hybrid DFT (HSE06) run on m-hafnium oxide, Co_Hf defect, charge -2, spin 3/2, about C1 symmetry, nucleus: O with 2 Hf at 1.98 to 2.05 Å and 1 Co at 2.09 Å, 2.09 Å from the atom with the most spin finished: isotropic ¹⁷O hyperfine coupling a = -13.1 MHz, axial ¹⁷O hyperfine coupling b (A∥ = a + 2b) = -2.36 MHz, quadrupole coupling eQVzz/h of ¹⁷O = -1.28 MHz, field-gradient asymmetry η = 0.60, net spin on the atom (in its Voronoi cell) = 0.030 electrons, net s spin on the atom (in its PAW sphere) = 0.004 electrons
r2SCAN on HSE06 geometries run on α-quartz silica (space group P3221), (Sn_Si–F_O) defect complex, charge 0, spin 1/2, about C1 symmetry, nucleus: O with 2 Si at 1.62 to 1.63 Å, 3.15 Å from the atom with the most spin (remark: in a test radical the isotropic part was over 25% off the all-electron value) finished: isotropic ¹⁷O hyperfine coupling a = -21.5 MHz, axial ¹⁷O hyperfine coupling b (A∥ = a + 2b) = -3.69 MHz